Computed values

| formula | case | method | remark | formation energy relative to Ru(s), CH₄(g), H₂O(g) and H₂(g) [eV] |
|---|---|---|---|---|
| Ru(cod)(CO) adsorbed on Ru(0001) | cod: 1,5-cyclooctadiene | RPBE//rev-vdW-DF2 | the same calculation in rev-vdW-DF2 missed its lab check | 10.71 |